r²SCAN gives Zn4SeS3 [No. 38] a density of 4.24 g/cm³, an energy above competing phases of 59 meV/atom and a cohesive energy of 3.05 eV/atom.